At the HSE06 level, the (100) surface of orthorhombic AgAlCu2 (space group Pmmn, #59) (6.4 Å film) shows a calculated energy gap of 0.00 eV.